Calculated properties

formula & symmetry & case & theory & remark & net moment [μB/atom] & observed \\
\hline
Cu₂FeAlO₄(10-10) surface & P-3m1 & 7.3 Å thin film & PBEsol & doubtful: the run may have ended in a false, metastable or unconverged electronic or spin state & 0.29 & - \\
L12 MnNi3 & Pm-3m & - & HSE06 & - & 1.44 & saturation moment per atom 1.02 μB (atomically ordered) \\
CsRbCdNiF₆ & F-43m & - & B1WC & not the ground state & 0.20 & - \\
Fe₃PtNi₃(100) surface & I4mm & 3.8 Å thin film & PBEsol & - & 1.63 & - \\
Ba₂SrLaRuZnO₈ & Amm2 & - & PBEsol & - & 0.21 & - \\
Cd2Mn3O8 & C2/m & - & HSE06 & not the ground state & 0.69 & - \\
NaCl-type UAs(001) surface & - & 11.4 Å thin film & r2SCAN+SOC & - & 1.23 & - \\
Ca₃FeN₃ & Cmcm & - & HSE06 & - & 0.43 & - \\
Ti2Co & - & (001) film, about 10 Å thick ({100} on the underlying cubic axes), with V for the outermost Ti & PBEsol+SOC & - & 0.83 & - \\
Mn₅FeCo₄(110) surface & P4/mmm & 5.9 Å thin film & r2SCAN & - & 2.83 & - \\
RhCoPt2 & R-3m & (11-20) surface, 4.0 Å film & PBEsol & - & 0.76 & - \\
RuCo₂Ni₃Al₆(100) surface & P2/m & 12.1 Å thin film & HSE06 & - & 0.29 & - \\